{"formula": "tetragonal VScSi", "sg": "P4/nmm", "xc": "PBEsol", "net magnetization [μ_B/atom]": 0.1}
{"formula": "tetragonal Al5Ti4", "sg": "I4/mmm", "xc": "r2SCAN with the coupling to phonons", "Sommerfeld constant from r2SCAN with any spin-orbit coupling correction included [mJ/(mol K²)]": 24.81}
{"formula": "trigonal Zr2YN3", "sg": "P-3m1", "case": "spin-orbit: if heavy", "xc": "isotropic Eliashberg theory in r2SCAN", "superconducting critical temperature Tc (isotropic Migdal–Eliashberg, r2SCAN, with any spin–orbit coupling correction) [K]": 6.1}
{"formula": "tetragonal BiCaK", "sg": "P4/nmm", "xc": "G0W0 with spin-orbit coupling", "computed band-gap energy [eV]": 1.5}
{"formula": "rhombohedral WTa7(10-11) slab", "sg": "R-3m", "xc": "r2SCAN+rVV10", "WF [eV]": 3.9}
{"formula": "orthorhombic Tb2Te3 (terbium(III) telluride)", "sg": "Fddd", "xc": "HSE06", "remark": "4f levels left out", "computed smallest direct band-gap energy Eg,dir [eV]": 1.19, "bandgap calculated with spin–orbit coupling (SOC) [eV]": 0.87}
{"formula": "orthorhombic AlZnON", "sg": "Pmc2_1", "xc": "r2SCAN", "lattice contribution to the thermal conductivity at room temperature, maximized over direction (Boltzmann equation, r2SCAN functional) [W/mK]": 28.86}
{"formula": "BaP8", "sg": "P-1", "xc": "r2SCAN", "lattice contribution to the thermal conductivity at room temperature, maximized over direction (Boltzmann equation, r2SCAN functional) [W/mK]": 4.56}